## SnGe$_{2}$N$_{4}$ (Pm)
r2SCAN meta-GGA results
static dielectric constant ε$_{0}$: 11.4